When monoclinic Cu$_{16}$Mg$_{7}$TiO$_{32}$ (space group C2) is calculated with r2SCAN+U (remark: the magnetic order is undecided), the maximum local magnetic moment is 0.66 μ_B, the net magnetization is 0.04 T and the ferromagnetic stabilization energy relative to the lowest competing magnetic order is 0.0 meV per magnetic atom.
We ran DD-r2SCANH with spin-orbit coupling on BeGeN2 (space group Pna21) and found that its excess of the smallest direct bandgap over the fundamental bandgap at the DD-r2SCANH level is 0.00 eV.